{"compound": "O(2×2)/Ru(0001) surface with hcp-site O at 1/4 ML coverage", "system": "Br atom (in Br2Si; bonded to Si, and to Ru of the surface) of reacted SiBr4 (split into Br2Si (on O and Ru) and 2 × Br (on Ru)), surface coverage 0.99 nm⁻²", "method": "RPBE ΔSCF on r²SCAN+rVV10 geometries", "remark": "not checked against measurements; other products may be lower", "core-level Br 3d5/2 binding-energy shift (relative to Br bonded to Si in gaseous SiBr4, after adding the adsorbate-free surface's work function) [eV]": -2.44}
{"compound": "clean RuAl(110)", "system": "Br atom (bonded to 2 Ru and Al of the surface; one of 2 alike) of reacted SiBr4 (split into BrSi (on Ru), 2 × Br (on Al and Ru) and Br (on Ru)), surface coverage 1.00 nm⁻²", "method": "PBEsol ΔSCF on r²SCAN+rVV10 geometries", "remark": "not checked against measurements; other products may be lower", "core-level Br 3d5/2 binding-energy shift (relative to Br bonded to Si in gaseous SiBr4, after adding the adsorbate-free surface's work function) [eV]": -2.57}
{"compound": "uncovered (111) face of copper", "system": "Br atom (bonded to 3 Cu of the surface) of reacted SiBr4 (split into Br3Si (on Cu) and Br (on Cu)), surface coverage 1.14 nm⁻²", "method": "RPBE ΔSCF on r²SCAN+rVV10 geometries", "remark": "not checked against measurements; other products may be lower", "core-level Br 3d5/2 binding-energy shift (relative to Br bonded to Si in gaseous SiBr4, after adding the adsorbate-free surface's work function) [eV]": -3.01}
{"compound": "OH-terminated α-cristobalite SiO2(101) bearing 4.9 single Si–OH groups per square nanometer", "system": "Br atom (bonded to Al) of intact adsorbed AlBr3, surface coverage 0.61 nm⁻²", "method": "HSE06 ΔSCF on r²SCAN+rVV10 geometries", "remark": "not checked against measurements", "core-level Br 3d5/2 binding-energy shift (relative to Br bonded to Al in gaseous AlBr3) [eV]": -1.54}
{"compound": "hydroxyl-covered (0001) face of alpha-Al2O3 bearing 15.3 bridged OH groups per square nanometre", "system": "Br atom (bonded to Al; accepting an H bond from O; one of 3 alike) of intact adsorbed AlBr3, surface coverage 0.73 nm⁻²", "method": "r²SCAN ΔSCF on r²SCAN+rVV10 geometries", "remark": "not checked against measurements", "core-level Br 3d5/2 binding-energy shift (relative to Br bonded to Al in gaseous AlBr3) [eV]": -4.20, "initial-state part of the Br 3d5/2 shift (relative to Br bonded to Al in gaseous AlBr3) [eV]": -3.16, "final-state (screening) part of the Br 3d5/2 shift (relative to Br bonded to Al in gaseous AlBr3) [eV]": -1.04}
{"compound": "HfO2 (amorphous, 6.7 surface OH per nm²)", "system": "Br atom (bonded to Hf, and to Hf of the surface) of intact adsorbed HfBr4, surface coverage 0.84 nm⁻²", "method": "r²SCAN ΔSCF on r²SCAN+rVV10 geometries", "remark": "not checked against measurements; one small patch, and a learned potential made the glass", "core-level Br 3d5/2 binding-energy shift (relative to Br bonded to Hf in gaseous HfBr4) [eV]": -2.87, "initial-state part of the Br 3d5/2 shift (relative to Br bonded to Hf in gaseous HfBr4) [eV]": -1.76, "final-state (screening) part of the Br 3d5/2 shift (relative to Br bonded to Hf in gaseous HfBr4) [eV]": -1.11}
{"compound": "bare Pnma-NiSi(010) (shortest cell edge along b)", "system": "Br atom (bonded to Si, and to Ni of the surface) of intact adsorbed SiBr4, surface coverage 0.89 nm⁻²", "method": "PBEsol ΔSCF on r²SCAN+rVV10 geometries", "remark": "not checked against measurements; the thin slab distorts; the surface is metastable, as it has a lower form; at best metastable, as a reacted form is lower", "core-level Br 3d5/2 binding-energy shift (relative to Br bonded to Si in gaseous SiBr4, after adding the adsorbate-free surface's work function) [eV]": -1.38}